SiF4 adsorbed on a free monolayer of MoS2, coverage 0.72 per nm², intact by ωB97M-V//r2SCAN+rVV10 (remark: not checked against measurements) -> adsorption energy (negative if bound) -0.27 eV
alpha-aluminum oxide in R-3c, No. 167, antimony substituting for aluminum, defect charge of 0 by r2SCAN meta-GGA (remark: such values missed their lab check, which had only other elements) -> initial-state Al 2p binding-energy shift from the perfect crystal (mean over 4 atoms 2.9 Å from the defect's centre) 0.05 eV
electron-induced heterolytic cleavage C<sub>2</sub>HF<sub>5</sub> → C<sub>2</sub>F<sub>5</sub>⁺ + H⁻ in the gas phase, parent molecule: pentafluoroethane by PBE0-D3(BJ)//ωB97X-D3(BJ) (remark: not checked against measurements) -> thermochemical threshold energy at 0 K 12.88 eV
gaseous GaEt2, name: diethylgallium by binary-encounter-Bethe (BEB) theory on Hartree-Fock orbitals with an ωB97M-V threshold (remark: not checked against measurements) -> peak total electron-impact ionization cross section 14.8 Å², electron energy at the peak of the ionization cross section 71 eV